Computed values

According to LAK on r²SCAN geometries, an O atom (bonded to 1 In and 2 Zn; 2.57 Å from the defect) at interstitial H (charge -1; as a hydroxyl; nearest metals Zn at 2.4 Å, Ga at 2.4 Å, Zn at 2.6 Å, Ga at 2.9 Å and Zn at 3.2 Å) in amorphous mixed oxide of indium, gallium and zinc in the atomic proportions 1:3:6 (remark: such values missed their lab check; a learned potential made the glass; it may ionize in a larger cell; metals trap two of the electrons, and in HSE06 such forms are almost never as stable as charge +1) has a ¹⁷O quadrupolar coupling constant C_Q of 3.43 MHz.